Simulation summary

With B3LYP-D4/C-PCM, we obtain for the intermediate in the aqueous cleavage of the Si-O bond of Si(OH)3-OH by HCl (3 further explicit waters, etchant at 1 mol/L, its parts already together, associative path; at this point: adduct) a Si–O(leaving group) distance of 1.803 Å, a Si–Cl bond distance (new bond) of 2.412 Å and a bond angle between the newly attached and departing groups of 179 degrees.
With DD-RSH-CAM, we obtain for an Ag(Si) center in sinoite (disilicon dinitride oxide) an emission FWHM at 300 K for electron capture in charge state -1 of 0.67 eV.
With r²SCAN+rVV10, we obtain for tetragonal (P42/nmc) HfO2 with Ca on 3.12% of the cation sites and Nb on 6.25% of the cation sites (stress-free, one quasi-random Hf29Nb2CaO64 cell) (remark: the tetragonal cell is distorted, and is tetragonal only on average) an effective CN of O of 3.3 and a mean bond length around O of 2.131 Å.
Calculations on cyclo[CH(SiI2)CHCHCHCH] adsorbed on Si-terminated C49-TiSi2(021) (axes a < c < b) with optB88-vdW//rev-vdW-DF2 (remark: the same calculation in rev-vdW-DF2 missed its lab check; some starts fell apart, so it may be short-lived) yield a formation energy relative to HI(g), SiH4(g), CH4(g) and H2(g) of 3.09 eV.
Calculations on the band of the Si-N stretch of NH2 bonded to Si (mixed with the motion of the slab's own bonds; skeletal bend at Si bonded to four N; 9 modes per cell) on NH2/NH-terminated β-Si3N4(0001) (6.0 NH2 nm⁻², 6.0 NH nm⁻²) (cell area 1.5 nm²) with r²SCAN+rVV10 (remark: such values missed their lab check in r2SCAN+rVV10) yield an intensity-weighted centroid of the harmonic frequencies of 827 cm-1 and a harmonic freq. (deuterated, H → D) of 785 cm-1.
Calculations on the reaction SiH2CH3* + H* → SiH2* + CH4(g) (elimination from an adsorbed fragment; the group's CH3 leaves with the other site's H) at two neighbouring atoms of a step's edge (Si-SiH2CH3 and Si-H) on otherwise H-covered Si(001)-2×1 with unrebonded SB steps (4.73 nm² cell) with transition-state theory on r²SCAN+rVV10 (remark: not checked against measurements) yield a lg(k/s⁻¹) at 400 °C of -8.9, a lg(k/s⁻¹) at 600 °C of -3.9, a lg(k/s⁻¹) at 800 °C of -0.8 and a lg(k/s⁻¹) at 1000 °C of 1.3.
With HSE06, we obtain for 1T-RhTe2 (space group P-3m1) (r2SCAN structure) (remark: without dispersion, so weakly bound layers or chains may lie too far apart) a Sharvin conductance per unit area through the (0001) plane of 0.399 ×10¹⁵ S/m², a Sharvin conductance per unit area through the (10-10) plane of 0.572 ×10¹⁵ S/m², a Sharvin conductance per unit area through the (11-20) plane of 0.573 ×10¹⁵ S/m² and a Sharvin conductance per unit area through the (10-11) plane of 0.523 ×10¹⁵ S/m².
With HSE06, we obtain for a F(O) center in bixbyite yttrium sesquioxide (remark: a lower state may be missing; this method missed its lab check on levels) a luminescence band width at 300 K for capture of a hole by the defect with charge 0 of 0.68 eV.
With rev-vdW-DF2, we obtain for an ordered monolayer of the aminosilane C6H17NSi (O-H* + R-SiMe2(NMe2) → O-SiMe2R* + HNMe2, R = ethyl) on silanol-terminated alpha-quartz SiO2(0001) (9.7 OH nm⁻², all geminal) (Γ = 1.95 molecules nm⁻², 2/cell) an average number of bonds between adsorbate and surface, Nb of 1 per molecule and an average Si–O bond length (molecule–surface) of 1.70 Å.
With HSE06-D3(BJ)//r²SCAN+rVV10, we obtain for the reaction Ge2H6(g) → GeH3* + GeH3* (dissociative adsorption; GeH3 goes to the Ge atom and GeH3 to the Si atom) at two neighbouring rebonded atoms at a step's foot (bare Si and bare Ge) on H-covered Si(001)-(2×1) with rebonded SB step edges, apart from the reacting sites (4.73 nm² surface cell) (remark: not checked against measurements) an E_ads of the unreacted molecule (negative = bound) of -0.81 eV and a ΔE_rxn from the separated reactants to the product, at the most favourable site found of -2.79 eV.
Calculations on the gas-phase dissociative ionization e⁻ + SiH3(NHtBu) → SiH3 + NHtBu⁺ (rearranged) + 2 e⁻ with PBE0-D3(BJ)//ωB97X-D3(BJ) (remark: not checked against measurements) yield a thermochemical threshold Eth(0 K) of 8.85 eV.
With ωB97M-V//ωB97X-D3(BJ), we obtain for the gas-phase dissociative ionization e⁻ + Zr(NH2)(NMe2) → Zr(NH2)⁺ + NMe2 + 2 e⁻ (remark: not checked against measurements; a ground state's spin is unsure; spin-contaminated) a thermochemical threshold Eth(0 K) of 9.78 eV.
Calculations on interstitial Pd in h-BN (space group P63/mmc) with r²SCAN+rVV10 with HSE06 band edges (remark: a lower state may be missing; a charge may not be stable) yield a highest stable defect charge state of 2 e.
Calculations on dissociation of adsorbed AlHCl into AlH* and Cl* on Al-terminated θ-CuAl2(001) with harmonic transition-state theory on r²SCAN+rVV10//rev-vdW-DF2 (remark: the same calculation in rev-vdW-DF2 missed its lab check on barriers) yield a log10 kf(200 °C) in s⁻¹ of 6.9, a log10 kf(300 °C) in s⁻¹ of 7.8, a log10 kf(400 °C) in s⁻¹ of 8.5 and a 300 °C reverse rate constant per site at unit coverages, log10(k/s⁻¹) of 8.6.
Calculations on antipolar orthorhombic Pbca HfO2 with 3.12% uncompensated O vacancies on the O sites (relaxed lattice, Hf32O62 simulation cell) with GGA-PBEsol (remark: not checked against measurements) yield a relative energy with respect to the ferroelectric Pca2_1 phase of -18.0 meV per formula unit.
Calculations on the gas-phase ion-pair formation e⁻ + MoMe(CO)3 → MoMe(CO)2⁻ + CO⁺ + e⁻ with CCSD(T)//ωB97X-D3(BJ) (remark: not checked against measurements; a ground state's spin is unsure) yield a thermochemical threshold Eth(0 K) of 13.87 eV.
Calculations on L12 ScRh3 with r²SCAN + SOC (remark: not checked against measurements) yield an electron-phonon coupling constant λ of 0.454, a transport EPC constant λtr of 0.484 and an ωln (log-averaged phonon frequency) of 17.5 meV.
With harmonic transition-state theory on optB88-vdW//rev-vdW-DF2, we obtain for the reaction SiClI3* → SiClI2* + I* on Si-terminated ZrSi2(021) (axes c < a < b) (remark: the same calculation in rev-vdW-DF2 missed its lab check on barriers; the path may rise further; only an estimate, as no saddle converged) a log10 kf(200 °C) in s⁻¹ of 12.9, a log10 kf(300 °C) in s⁻¹ of 12.7, a log10 kf(400 °C) in s⁻¹ of 12.6, a 300 °C reverse rate constant per site at unit coverages, log10(k/s⁻¹) of -1.7 and a log10 of the reaction probability per gas-surface collision at 300 °C of 0.0.
With GGA-PBEsol, we obtain for cation–anion co-doped tetragonal HfO2 (P42/nmc) with V on 3.12% of cation sites and N on 1.56% of anion sites (zero stress, one Hf31VO63N special quasirandom structure (SQS)) (remark: not checked against measurements; the tetragonal cell is distorted, and is tetragonal only on average) a computed VBM–CBM gap (counting any defect levels) of 2.57 eV.
With optB88-vdW//rev-vdW-DF2, we obtain for Hacac* → acac* + H* on the Ir(211) surface (Hacac: acetylacetone (enol), acac: acetylacetonate) (remark: not checked against measurements) a reaction energy at infinite separation of the adsorbed species of -0.58 eV.
Calculations on a C(As) center in CuAu-type InGaAs2 (In and Ga in alternate (001) planes (the real alloy is mostly random), charge -1, atom: Ga with 1 C at 2.03 Å and 3 As at 2.54 to 2.57 Å, 2.0 Å from the defect) with r²SCAN yield a QTAIM atomic charge of Ga in the ground state of 0.83 e and a change in Ga Bader charge relative to the perfect crystal of 0.15 e.
Calculations on the gas-phase reaction BH3 + H2O → BH2(OH) + H2 with transition-state theory on ωB97M-V//PBE0-D3(BJ) (remark: not checked against measurements; the barrier from the reactants' complex may be much higher) yield a log10 of the rate per molecule in s⁻¹ at a co-reactant partial pressure of 100 Pa and 200 °C of -0.8, a log10 of the rate per molecule in s⁻¹ at a co-reactant partial pressure of 100 Pa and 300 °C of -0.1 and a log10 of the rate per molecule in s⁻¹ at a co-reactant partial pressure of 100 Pa and 400 °C of 0.4.
Calculations on the reaction Ga(CH3)3(g) + H* → Ga(CH3)2* + CH4(g) (exchange with a surface group; the molecule's C atom bonds to the surface group's H atom, and the rest of the molecule stays on the surface) at a surface P atom on GaP(001) 2×2 surface under H coverage (1.18 nm² periodic cell with one H atom on every dimer) with rev-vdW-DF2//r²SCAN+rVV10 (remark: not checked against measurements) yield an Ea from the adsorbed state of 1.06 eV, a saddle-point energy relative to the separated reactants of 0.29 eV, a reverse activation barrier measured from the adsorbed final state of 1.25 eV and an overall activation energy, largest rise from any state to a later one, with desorption included of 1.06 eV.
Calculations on the etch step *WOCl3 + *Cl → WOCl4(g) (the W is an adatom, and takes Cl from the terrace) on Cl-covered W(110) (3.5 Cl atoms per nm² on the terrace) (1.13 nm² surface cell) with r²SCAN+rVV10 (remark: not checked against measurements; its electronic state is in doubt; the initial surface has a lower form) yield an E(adsorbed product, lowest form found) − E(reactant state) of 0.81 eV.